{"formula": "tetragonal CdZn2S2Se", "sg": "I-4m2", "xc": "r²SCAN", "average volume per atom [Å3/atom]": 22}